Computed values

## KOsBeH7 (P1)
r2SCAN results
V/N: 11.1 Å³ per atom

## Ag3GaI4 (No. 53)
r2SCAN+rVV10 results
net magnetic moment μ: 0.00 Bohr magnetons per atom

## Zn2GeSe4 (No. 82)
HSE06 results
calculated minimum direct band gap: 2.04 eV
volumetric mass density: 5.09 g cm⁻³
energy relative to competing phases: 28 meV per atom

## Ti4MnInGaAl (No. 47), j: 0.57, double counting: fixed, bands: pbesol, kelvin: 600
PBEsol+DMFT at 600 K with J = 0.57 eV and a fixed double counting, paramagnetic results
paramagnetic DMFT band gap: 0.0 eV
mass renormalisation factor within DMFT: 1.59
γ per formula unit (DMFT): 53.1 mJ/(mol K²)
max. long-lived local moment m_z (DMFT, PM phase): 1.18 Bohr magnetons
largest instantaneous local magnetic moment along one axis from DMFT: 2.21 Bohr magnetons

## Ni2MoO6 (No. 162)
r2SCAN+U results
net magnetic moment μ: 0.22 Bohr magnetons per atom

## CaHgSn (No. 62), (112) facet
r2SCAN+rVV10 results
surface energy γ: 0.73 J/m²

## LiFeRh2O5 (No. 11)
r2SCAN+U results
V/N: 10.6 Å³ per atom

## Ti2SiS5 (No. 2)
r2SCAN+rVV10 results
calculated minimum direct band gap: 0.25 eV